HSE predicts that Y2Zr2O7 pyrochlore has an electron Fermi-surface complexity factor calculated with the HSE06 hybrid functional of 0.9, a HSE06 electron effective mass along the lightest direction of 0.77 m_e, a HSE06 conduction-band effective mass in the heavy-mass direction of 0.77 m_e, a smallest HSE06 direct gap between the first and second conduction bands near the band edge of 1.93 eV, an assured Fermi surface complexity factor for electrons from HSE06 of 0.9 and an assured HSE06 electron DOS effective mass of 0.73 m_e.